DFT results

Compound	Case	Theory	Remark	Ga 2p3/2 CLS relative to the substrate component [eV]	Ga 2p3/2 initial-state shift vs. the substrate line [eV]	Relaxation contribution to the Ga 2p3/2 chemical shift with respect to the substrate peak [eV]
NH2/H-terminated GaN(10-10) (one NH2 on each top-layer Ga, one H on each top-layer N)	surface Ga atom (bonded to 3 N, and to N of the adsorbate; 1.8 Å below the adsorbate-free surface's top heavy atom) beside the adsorbed product of the step NH2* + N2H4 → NHNH2* + NH3, adsorbed at an areal density of 1.01/nm²	r²SCAN ΔSCF on r²SCAN+rVV10 geometries	its lab check passed, but had no case like this; the product may have lower forms	0.10	-0.12	0.22